Task: estimate the DFT (PBEsol) result for trigonal Zr5Co2SiGe3 (space group #156).
Answer: volume 18.2 Å³ per atom

Task: estimate the MACE-MPA-0 (machine-learned potential) result for triclinic LuSc5Se4S4 (space group #2).
Answer: volume 21.8 Å³ per atom

Task: estimate the DFT (PBEsol) result for tetragonal Rb2VBr5 (space group #107) (-2.4% uniaxial strain along [001], other dimensions held).
Answer: magnetic moment per atom 0.25 μB/atom

Task: estimate the r²SCAN+SOC result for fcc Ni.
Answer: magnetic moment per atom 0.72 μB/atom
In the lab, it shows a saturation moment per atom of 0.61 μB (fcc, 298 K).

Q: What does r²SCAN+rVV10 give for rhombohedral GeAs2Te4 (space group #166) (-0.5% biaxial strain in the (0001) plane)?
A: The cell length a is 4.069 Å, the c is 40.54 Å, the mass density is 6.281 g/cm³, the average distance from each atom to its closest neighbor is 2.870 Å, the shortest Te–neighbor distance in the first coordination shell is 2.825 Å and the maximum first-shell bond length around tellurium is 2.996 Å.
Measurements on unstrained GeAs2Te4 (trigonal, R-3m) find a = 4.083, c = 40.38 Å and a density of 6.26 g/cm³ (X-ray density).

Task: estimate the DFT (PBEsol) result for Cr3AgO8 (space group C2/m).
Answer: magnetic moment per atom 0.25 μB/atom

Task: estimate the hybrid DFT (HSE06) result for rhombohedral HfSn3S7Se (space group #160) (-1.6% biaxial strain in the (0001) plane).
Answer: calculated Eg^dir 1.537 eV, directionally averaged hole effective mass (harmonic mean) 0.833 m₀, ΔE vs. the undeformed cell 4.171 meV per atom and ⟨σ∥⟩ (tension positive) -1.701 GPa

Task: estimate the hybrid DFT (HSE06) result for Mn2CuGaN (space group P4/mmm) (remark: not the ground state).
Answer: largest local magnetic moment (spin contribution) 3.853 μB

Task: estimate the SCAN result for cubic CsPbCl3 (space group #221) (-2% biaxial strain in the (001) plane).
Answer: directionally averaged hole effective mass (harmonic mean) 0.181 m₀, ΔE vs. the undeformed cell 7.333 meV per atom and ⟨σ∥⟩ (tension positive) -1.455 GPa

Task: estimate the SOGGA11-X result for orthorhombic CCl2F3I (space group #64) (+1.2% uniaxial strain along [001]).
Answer: calculated Eg^dir 5.286 eV

Task: estimate the LAK result for CaH2 (space group Fm-3m).
Answer: calculated Eg^dir 3.720 eV

Task: estimate the PET-OMAD-S (machine-learned potential) result for tetragonal Pd6InSb (space group #123) (remark: without LO-TO splitting).
Answer: maximum zone-center phonon frequency (no LO-TO splitting) 204 cm⁻¹